TiMoCo4 [F-43m, #216], uniaxial strain ε = +1.5% along [111] by MACE-MPA-0 (machine-learned potential) => energy relative to the unstrained cell 1.438 meV/atom, uniaxial stress, positive in tension 2.462 GPa
Sn2SiGeO8 [P1, #1], +1.6% (010) biaxial strain by GGA-PBEsol => energy relative to the unstrained cell 1.343 meV/atom, mean in-plane stress, positive in tension 0.752 GPa
CdI2-type hafnium(IV) selenide, uniaxial strain ε = +0.8% along [11-20] by PBE+D3(BJ) => energy relative to the unstrained cell 0.511 meV/atom, uniaxial stress, positive in tension 0.887 GPa
SnPtS4, ultrathin sheet, biaxial strain ε_∥ = +2.4% by GGA-PBE => energy relative to the unstrained cell 13.13 meV/atom, mean in-plane stress, positive in tension 2.169 N/m
GaAl3P2As2 [Pm, #6], +2% biaxial strain parallel to (001), zero out-of-plane strain by PET-OMat-S (machine-learned potential) => energy relative to the unstrained cell 9.369 meV/atom, mean in-plane stress, positive in tension 3.254 GPa
Ruddlesden-Popper Sr2HfO4 [I4/mmm, #139], uniaxial strain ε = +1% along [100] by PET-OMAD-S (machine-learned potential) => energy relative to the unstrained cell 1.110 meV/atom, uniaxial stress, positive in tension 2.373 GPa
PtCu3Al8 [C222, #21], -1% (100) biaxial strain by PET-OMAD-S (machine-learned potential) => energy relative to the unstrained cell 1.642 meV/atom, mean in-plane stress, positive in tension -1.774 GPa
barium ferroniobate [P4/mmm, #123], +3% axial strain along [100] at fixed cross-section by CHGNet 0.3.0 (machine-learned potential) (remark: not the ground state) => energy relative to the unstrained cell 9.058 meV/atom, uniaxial stress, positive in tension 6.793 GPa
19H-carborundum, +0.5% (10-10) biaxial strain by GGA-PBE => energy relative to the unstrained cell 0.611 meV/atom, mean in-plane stress, positive in tension 2.631 GPa
W2MoTe2SSe3, ultrathin sheet, biaxial strain ε_∥ = +1.5% by CHGNet 0.3.0+D3(BJ) (machine-learned potential) => energy relative to the unstrained cell 4.535 meV/atom, mean in-plane stress, positive in tension 1.520 N/m
Hf2ZrSi3N8 [P1, #1], +2% biaxial strain parallel to (010), zero out-of-plane strain by MACE-MPA-0+D3(BJ) (machine-learned potential) => energy relative to the unstrained cell 9.874 meV/atom, mean in-plane stress, positive in tension 6.517 GPa
TiTa2NbC4 [P2/m], +1.6% uniaxial strain along [010], other dimensions held by MACE-MPA-0 (machine-learned potential) => energy relative to the unstrained cell 5.092 meV/atom, uniaxial stress, positive in tension 9.108 GPa
ordered Sc0.8Al0.2N [Immm, #71], +4.5% (001) biaxial strain by GGA-PBEsol => energy relative to the unstrained cell 61.30 meV/atom, mean in-plane stress, positive in tension 19.30 GPa
ordered Sn0.3125Ge0.6875 [Pmm2, #25], +0.75% (010) biaxial strain by MACE-MPA-0 (machine-learned potential) => energy relative to the unstrained cell 0.860 meV/atom, mean in-plane stress, positive in tension 0.691 GPa
BiSbTe3 [R3m, #160], uniaxial strain ε = +1.5% along [1-100] by PBE+D4 => energy relative to the unstrained cell 1.206 meV/atom, uniaxial stress, positive in tension 0.779 GPa
monoclinic barium bismuth oxide [C2/m, #12], uniaxial strain ε = +0.5% along [010] by r2SCAN meta-GGA => energy relative to the unstrained cell 0.186 meV/atom, uniaxial stress, positive in tension 0.732 GPa